Calculated properties

V_O + 2 F near the m-HfO2(001)/a-SiO2 interface, 5.9 Å from interface 1 in m-HfO2
functional: HSE06 hybrid DFT
remark: one site in one model; its depth differs with its charge
total spin moment in charge state -1: 1 μB
max. Hirshfeld spin per atom (Hf, q = -1): 0.28 μB

As on Ga's site with added H near the interface of Al2O3 on cation-terminated In0.5Ga0.5As(001), 3.1 Å below interface 1 on the In0.5Ga0.5As side, top Al2O3/cation-terminated In0.5Ga0.5As(001) interface
functional: HSE06 hybrid DFT
remark: one site in one model; its depth differs with its charge
total spin moment in charge state -1: 0.00 μB

C dangling bond (backed by three Si, a C adatom over a second-layer C) with added NH2 near the interface of SiO2 on the polar faces of 4H-SiC, depth 0.4 Å from interface 1 into amorphous SiO2, 4H-SiC Si face (0001)
functional: HSE06 hybrid DFT
remark: one site in one model; its depth differs with its charge
total spin moment in charge state 0: 0.00 μB

one HF molecule on a suspended 1H-MoS2 monolayer with a nanopore of one ring, three Mo and three S columns missing, chemisorbed in dissociated form
functional: rev-vdW-DF2 on r2SCAN+rVV10 geometries
remark: one such state, which may not be the lowest
net magnetic moment: 0.00 μB

V_O–2H complex near the o-Hf0.5Zr0.5O2(100)/a-SiO2 interface, 0.6 Å deep in a-SiO2, measured from interface 1
functional: HSE06 hybrid DFT
remark: one site in one model
total spin moment in charge state 0: 0.00 μB

V_Si + 2 H near the Si4O5N2/Si(001) interface, 1.0 Å from interface 1 on the Si side
functional: HSE06 hybrid DFT
remark: one site in one model
total spin moment in charge state +1: 1 μB
max. Hirshfeld spin per atom (Si, q = +1): 0.52 μB

an O vacancy with added F near the interface of amorphous ZrO2 on amorphous Al2O3, 0.1 Å into the amorphous Al2O3 from interface 1
functional: HSE06 hybrid DFT
remark: one site in one model
total spin moment in charge state +3: 0.00 μB
nearest-neighbor distance of the F atom, to Al, charge state +3: 1.816 angstrom
IAO charge of the F atom, charge state +3: -0.51 e

an In dangling bond (backed by two P and one O) with Si in place of the In near the interface of Al2O3 on In-terminated InP(001), 0.3 Å into the InP from interface 2, the lower cation-terminated (001) face of InP against Al2O3
functional: HSE06 hybrid DFT
remark: one site in one model; the defect moves or rebonds away from this site
total spin moment in charge state +2: 0.00 μB
nearest-neighbor distance of the Si atom, to O, charge state +2: 1.634 angstrom
IAO charge of the Si atom, charge state +2: 1.17 e

C in place of Si close to the boundary between the Al2O3 film and the 4H-SiC(0001) substrate, SiC side of interface 2 between C-face 4H-SiC(000-1) and Al2O3, depth 0.6 Å, site with bonds to 4 C
functional: HSE06 hybrid DFT
remark: one site in one model
total spin moment in charge state +2: 0.00 μB
nearest-neighbour distance of the C atom (C–C), q = +2: 1.294 angstrom
IAO charge of the C atom, charge state +2: 0.10 e

oxygen vacancy with an added nitrogen atom near the interface of amorphous SiO2 deposited on β-Ga2O3(-201), β-Ga2O3, 1.0 Å from interface 1
functional: HSE06 hybrid DFT
remark: one site in one model
total spin moment in charge state +2: 1 μB
nearest-neighbor distance of the N atom, to O, charge state +2: 1.319 angstrom
IAO charge of the N atom, charge state +2: -0.29 e
max. Hirshfeld spin per atom (N, q = +2): 0.53 μB

regular Si-Si bond with added OH near the interface of SiO2 on Si0.75Ge0.25(001) strained to Si, 1.6 Å from interface 1 on the Si0.75Ge0.25 side
functional: HSE06 hybrid DFT
remark: one site in one model; its depth differs with its charge
total spin moment in charge state 0: 1 μB
max. Hirshfeld spin per atom (Ge, q = 0): 0.43 μB

N on Si's site near the interface of SiO2 on Si(001), 1.5 Å into the Si from interface 2, at a site bonded to 2 O + 2 Si
functional: HSE06 hybrid DFT
remark: one site in one model; its rebonding leaves an atom further out short of a bond
total spin moment in charge state +1: 0.00 μB
nearest-neighbor distance of the N atom, to Si, charge state +1: 1.771 angstrom
IAO charge of the N atom, charge state +1: -1.05 e

near-interface O vacancy in HfO2/SiO2/strained Si0.75Ge0.25(001) (in-plane lattice constant of Si), depth 0.9 Å into a-SiO2 above interface 1, the upper Si0.75Ge0.25(001) face, bonded to 2 Si
functional: HSE06 hybrid DFT
remark: one site in one model
total spin moment in charge state 0: 0.00 μB
shortest Si···Si separation across the vacancy, charge state 0: 2.48 angstrom

vacant O site near the boundary between non-crystalline ZrO2 and non-crystalline SiO2, z = 1.4 Å into a-SiO2 (z = 0 at interface 2), bonding neighbors: 2 Si, 1 Zr
functional: HSE06 hybrid DFT
remark: one site in one model
total spin moment in charge state 0: 0.00 μB
shortest distance between neighboring atoms across the vacancy, Si-Zr, charge state 0: 2.90 angstrom

Si_Ga substituent at a Ga dangling-bond site with three N back-bonds near the Si3N4/polar-Al0.25Ga0.75N interfaces, 0.6 Å into Al0.25Ga0.75N from its metal-face (0001) plane, which forms interface 1 with Si3N4
functional: HSE06 hybrid DFT
remark: one site in one model
total spin moment in charge state 0: 0.00 μB
nearest-neighbor distance of the Si atom, to N, charge state 0: 1.870 angstrom
IAO charge of the Si atom, charge state 0: 0.77 e

substitutional carbon (C_O) with additional hydrogen near the a-Al2O3/a-InGaZnO4 heterointerface, 6.3 Å deep in a-InGaZnO4, measured from interface 2
functional: HSE06 hybrid DFT
remark: one site in one model; the passivant doesn't stay bonded at the defect
total spin moment in charge state +4: 1 μB
max. Hirshfeld spin per atom (C, q = +4): 0.37 μB

O interstitial near the amorphous HfO2/amorphous In2O3 interface, 1.4 Å from interface 1 in a-In2O3, coordinated by 2 In and 1 O in the +2 charge state and by 4 In in the -2 charge state
functional: HSE06 hybrid DFT
remark: one site in one model
total spin moment in charge state -2: 0.00 μB
nearest-neighbor distance of the O atom, to In, charge state -2: 2.098 angstrom
IAO charge of the O atom, charge state -2: -0.82 e

O vacancy with added H near the interface of SiO2 on the polar faces of GaN, depth 2.5 Å in a-SiO2 from interface 1 with the Ga face (0001) of GaN
functional: HSE06 hybrid DFT
remark: one site in one model; the passivant doesn't stay bonded at the defect
total spin moment in charge state +1: 0.00 μB
nearest-neighbor distance of the H atom, to O, charge state +1: 0.973 angstrom
IAO charge of the H atom, charge state +1: 0.40 e

dangling bond on a Si atom bonded to three Si, with added OH, near the interface of Si2N2O on Si(001), 1.0 Å from interface 2 on the Si side
functional: HSE06 hybrid DFT
remark: one site in one model; its depth differs with its charge
total spin moment in charge state 0: 0.00 μB

Hf on Si's site near the interface of pseudomorphic Si0.75Ge0.25 on Si(001), depth 2.0 Å in Si (interface 1), site coordinated by 4 Si
functional: HSE06 hybrid DFT
remark: one site in one model
total spin moment in charge state 0: 0.00 μB
nearest-neighbor distance of the Hf atom, to Si, charge state 0: 2.591 angstrom
IAO charge of the Hf atom, charge state 0: 0.91 e

interstitial oxygen near the GeO2/Ge(001) heterointerface, 1.2 Å into the Ge from interface 1, bonded to 2 Ge at charge 0, bonded to 2 Ge at charge -2
functional: HSE06 hybrid DFT
remark: one site in one model
total spin moment in charge state 0: 0.00 μB
nearest-neighbor distance of the O atom, to Ge, charge state 0: 1.742 angstrom
IAO charge of the O atom, charge state 0: -0.82 e

Ga dangling bond (backed by three N) with Zn in place of the Ga near the interface of Al2SiO5 on GaN(0001), depth 0.8 Å in the GaN, Ga-polar (0001) face against Al2SiO5, interface 1
functional: HSE06 hybrid DFT
remark: one site in one model
total spin moment in charge state 0: 0.00 μB
nearest-neighbor distance of the Zn atom, to N, charge state 0: 1.948 angstrom
IAO charge of the Zn atom, charge state 0: 1.46 e

Ge dangling bond (backed by two Ge and one Si) with N in place of the Ge near the interface of SiO2 on relaxed Si0.25Ge0.75(001), 0.5 Å from interface 2 on the Si0.25Ge0.75 side
functional: HSE06 hybrid DFT
remark: one site in one model
total spin moment in charge state 0: 0.00 μB
nearest-neighbor distance of the N atom, to Si, charge state 0: 1.788 angstrom
IAO charge of the N atom, charge state 0: -0.93 e

O vacancy near the interface of amorphous SiO2 on monolayer MoS2, at a depth of 4.0 Å in amorphous SiO2 from interface 2, 2-fold coordinated by Si
functional: HSE06+D3(BJ)
remark: one site in one model
total spin moment in charge state +1: 1 μB
shortest Si···Si separation across the vacancy, charge state +1: 4.20 angstrom
max. Hirshfeld spin per atom (Si, q = +1): 0.71 μB

Zn_Si near the a-SiO2/a-InGaZnO4 interface (model 2), at a depth of 5.7 Å in amorphous SiO2 from interface 2, 4-fold coordinated by O
functional: HSE06 hybrid DFT
remark: one site in one model
total spin moment in charge state -1: 1 μB
nearest-neighbor distance of the Zn atom, to O, charge state -1: 1.862 angstrom
IAO charge of the Zn atom, charge state -1: 1.55 e
max. Hirshfeld spin per atom (O, q = -1): 0.47 μB

near-interface H interstitial at HfO2 on GaN(0001), interface 2: amorphous HfO2 on the (000-1) N-terminated face of GaN, site 4.6 Å into the HfO2, bonded to 1 O at q = +1, to 3 Hf at q = -1
functional: HSE06 hybrid DFT
remark: one site in one model; the H stays a proton, with its electrons on the stack's own atoms
total spin moment in charge state 0: 1 μB
nearest-neighbor distance of the H atom, to O, charge state 0: 0.973 angstrom
IAO charge of the H atom, charge state 0: 0.37 e
max. Hirshfeld spin per atom (Hf, q = 0): 0.26 μB

V_O + N near the interface of o-Hf0.5Zr0.5O2(100) on amorphous Al2O3, 0.7 Å deep in a-Al2O3, measured from interface 1
functional: HSE06 hybrid DFT
remark: one site in one model; the defect moves or rebonds away from this site
total spin moment in charge state +1: 0.00 μB
nearest-neighbor distance of the N atom, to O, charge state +1: 1.501 angstrom
IAO charge of the N atom, charge state +1: -0.60 e

O dangling bond (backed by two Hf) with Cl in place of the O near the interface of amorphous HfO2 on monolayer MoS2, 1.4 Å deep in a-HfO2, measured from interface 2
functional: HSE06+D3(BJ)
remark: one site in one model
total spin moment in charge state 0: 0.00 μB
nearest-neighbor distance of the Cl atom, to Hf, charge state 0: 2.445 angstrom
IAO charge of the Cl atom, charge state 0: -0.34 e

missing O atom with F added, near the boundary of amorphous HfO2 on amorphous Al2O3, 0.9 Å deep in a-Al2O3, measured from interface 1
functional: HSE06 hybrid DFT
remark: one site in one model
total spin moment in charge state +1: 0.00 μB
nearest-neighbor distance of the F atom, to Al, charge state +1: 1.780 angstrom
IAO charge of the F atom, charge state +1: -0.51 e

an O vacancy near the interface of HfO2 on GaAs(110), 3.2 Å into the amorphous HfO2 from interface 1, the upper (110) face of GaAs against HfO2, at a site bonded to 4 Hf
functional: HSE06 hybrid DFT
remark: one site in one model
total spin moment in charge state +2: 0.00 μB
shortest Hf···Hf separation across the vacancy, charge state +2: 3.75 angstrom

vacant O site near the boundary between non-crystalline La2O3 and non-crystalline SiO2, at a depth of 3.1 Å in amorphous La2O3 from interface 1, 4-fold coordinated by La
functional: HSE06 hybrid DFT
remark: one site in one model
total spin moment in charge state -2: 0.00 μB
shortest La···La separation across the vacancy, charge state -2: 3.79 angstrom
max. Hirshfeld spin per atom (La, q = -2): 0.06 μB

near-interface V_Si under pseudomorphic Ge on the (001) face of Si, depth 4.8 Å in Si (interface 1), site coordinated by 4 Si
functional: HSE06 hybrid DFT
remark: one site in one model
total spin moment in charge state -2: 0.00 μB
shortest Si···Si separation across the vacancy, charge state -2: 2.62 angstrom